With r2SCAN, we obtain for lithium scandium tungsten oxide (LiScW<sub>2</sub>O<sub>8</sub>) (No. 15) a ΔE<sub>hull</sub> of 0.0 meV per atom, an atomization energy per atom of 6.40 eV atom⁻¹, a ρ<sub>calc</sub> of 6.69 g/cm³ and an energy of formation including the spin-orbit interaction of -2.705 eV atom⁻¹.

Calculations on the Ti-Mo-Zn compound TiMoZn<sub>4</sub> (No. 216) with r2SCAN yield a G of 89.8 GPa, an E of 225 GPa, a Poisson's ratio ν of 0.25, a ρ<sub>calc</sub> of 7.99 g/cm³, a bulk modulus (K) of 152 GPa and an A<sub>U</sub> of 0.00.

With HSE06, we obtain for C<sub>7</sub>H<sub>11</sub>NNiO<sub>8</sub> (No. 2) a computed energy band gap of 3.81 eV.

Calculations on the La-Pd-Ga compound La<sub>2</sub>PdGa<sub>10</sub> (No. 139) with r2SCAN yield a CIELAB lightness L* of 82, a CIE 1976 a* coordinate of 1, a CIELAB b* of 0.00 and a CIE 1976 a,b chroma of 1.

With r2SCAN+U, we obtain for tetragonal tungsten bronze K<sub>2</sub>CeTa<sub>5</sub>O<sub>15</sub> a ΔE<sub>hull</sub> of 0.0 meV per atom and a ρ<sub>calc</sub> of 7.29 g/cm³.

Calculations on the Sr-Mg-Zn compound SrMgZn<sub>17</sub> (No. 160) with r2SCAN yield a NN Zn–Zn separation of 2.56 Å, a nearest-neighbour bond length d(Mg–Zn) of 3.06 Å and a nearest-neighbour bond length d(Sr–Zn) of 3.19 Å.

With r2SCAN+rVV10, we obtain for rubidium copper thorium selenide (RbCuThSe<sub>3</sub>) (No. 63) a ΔE<sub>hull</sub> of 0.0 meV per atom, an atomization energy per atom of 4.78 eV atom⁻¹, a ρ<sub>calc</sub> of 6.02 g/cm³ and an energy of formation including the spin-orbit interaction of -1.538 eV atom⁻¹.

With r2SCAN+U shifted to the HSE06 gap, we obtain for Li2MgVF6 (R3) a long-wavelength limit of the optical refractive index n<sub>∞</sub> of 1.44, a high-frequency dielectric constant ε<sub>∞</sub> of 2.07, a 589 nm refractive index of 1.45, a long-wavelength birefringence of 0.000, an optical birefringence at 589 nm of 0.000 and an Abbe's number of 96.

With r2SCAN+rVV10, we obtain for calcium lead tin chloride (Ca<sub>2</sub>PbSnCl<sub>8</sub>) (No. 10) a valence-band separation E<sub>v1</sub> − E<sub>v2</sub> of 0.70 eV.

Calculations on the Y-Sc-Zn compound YSc<sub>2</sub>Zn<sub>3</sub> (No. 123) with r2SCAN yield a real dielectric function ε<sub>1</sub>(633 nm) of 3.2 and an ε<sub>2</sub> at 633 nm of 18.

Calculations on the Mg-Ga compound Mg<sub>3</sub>Ga<sub>2</sub> (No. 167) with r2SCAN yield an unscreened Drude ħω_p of 6.83 eV, an unscreened plasma energy (minimum over polarisation directions) of 5.35 eV, a lowest plasmon frequency of 12.51 eV, an absorptance averaged over the solar spectrum in the opaque limit of 26 %, a visible light transmittance of a 10 nm film of 8 % and a bandwidth of hyperbolic dispersion of 0.34 eV.

Calculations on cesium potassium aluminum antimonide (Cs<sub>2</sub>KAlSb<sub>2</sub>) (No. 72) with r2SCAN+rVV10 yield a density of states effective mass for electrons of 0.86 m₀, a N<sub>C</sub> (300 K) of 2e+19 cm^-3, an energy distance from the lowest conduction band to the next of 0.17 eV, a hole effective mass of 1.2 m₀, a density of states effective mass of holes of 1.8 m₀ and a valence-band effective DOS at 300 K of 6.1e+19 cm^-3.

With r2SCAN, we obtain for the Y-Pd-Zn compound Y<sub>6</sub>PdZn (No. 139) a PDOS(E<sub>F</sub>) of yttrium 4d orbitals per eV per atom of Y of 1.00, a PDOS(E<sub>F</sub>) of palladium 4d orbitals per eV per atom of Pd of 0.30 and a PDOS(E<sub>F</sub>) of zinc 3d orbitals per eV per atom of Zn of 0.014.

Calculations on the W-Pd-Zn compound WPd<sub>12</sub>Zn<sub>3</sub> (No. 123) with r2SCAN yield an unscreened Drude ħω_p of 3.40 eV, an unscreened plasma energy (minimum over polarisation directions) of 2.17 eV, a Q<sub>LSP</sub> (−ε′/ε″) at 633 nm of 0.54, an absorptance averaged over the solar spectrum in the opaque limit of 34 %, a visible light transmittance of a 10 nm film of 21 % and a bandwidth of hyperbolic dispersion of 0.00 eV.

With r2SCAN, we obtain for lanthanum iridium germanide (La<sub>3</sub>Ir<sub>2</sub>Ge<sub>4</sub>) (No. 12) a Drude plasma frequency of 2.71 eV, a r.m.s. Fermi speed of 3.92 ×10⁵ m/s, a ρλ of 28.3 ×10⁻¹⁶ Ω m², a minimum plasma frequency of 2.10 eV, a maximum plasma energy ħω_p of 3.01 eV and a resistivity × MFP along the best axis of 24.2 ×10⁻¹⁶ Ω m².

Calculations on pyrochlore Pt<sub>2</sub>In<sub>2</sub>O<sub>7</sub> with r2SCAN yield a second-order elastic constant C<sub>11</sub> of 379 GPa, a second-order elastic constant C<sub>12</sub> of 144 GPa and a second-order elastic constant C<sub>44</sub> of 105 GPa.

With r2SCAN+rVV10, we obtain for Rb<sub>2</sub>CuBr<sub>2</sub>Cl<sub>4</sub> (No. 139) a mean atomic volume of 27.6 A^3/atom.

Calculations on the Y-Ir-Ag compound Y<sub>2</sub>Ir<sub>2</sub>Ag (No. 71) with r2SCAN yield an imaginary part of the interband dielectric function at 0.5 eV of 42, an imaginary part of the interband dielectric function at 0.75 eV of 29, an imaginary part of the interband dielectric function at 1 eV of 21, an imaginary part of the interband dielectric function at 1.25 eV of 24, an imaginary part of the interband dielectric function at 1.5 eV of 19 and an imaginary part of the interband dielectric function at 2 eV of 16.

Calculations on Pb3GeSe4 (R3m) with r2SCAN+rVV10 yield a ΔE<sub>hull</sub> of 24 meV per atom, an atomization energy per atom of 3.56 eV atom⁻¹, a ρ<sub>calc</sub> of 7.42 g/cm³ and an energy of formation including the spin-orbit interaction of -0.460 eV atom⁻¹.

Calculations on the 237Np Mössbauer effect in thallium yttrium neptunium sulfide (Tl<sub>3</sub>Y<sub>2</sub>NpS<sub>6</sub>) (No. 12) with r2SCAN+rVV10 yield a δ(Np) relative to NpAl<sub>2</sub> of 20 mm/s.

Calculations on Ni2In-type MnFeGe (P63/mmc) with r2SCAN yield a CIELAB lightness L* of 77, a CIE 1976 a* coordinate of 0.00, a CIELAB b* of 4 and a CIE 1976 a,b chroma of 4.

Calculations on GdPd (Cmcm) with r2SCAN yield an average atomic basin volume of gadolinium from Bader analysis of 18.7 Å^3 and an average atomic basin volume of palladium from Bader analysis of 27.0 Å^3.

With r2SCAN, we obtain for Y<sub>8</sub>PtSe<sub>3</sub>S<sub>4</sub> (No. 166) a CIELAB lightness L* of 67, a CIE 1976 a* coordinate of 1, a CIELAB b* of 9 and a CIE 1976 a,b chroma of 9.

With r2SCAN+U, we obtain for Ni5Cr(PO4)6 (R3) a second-order elastic constant C<sub>15</sub> of 0.2 GPa.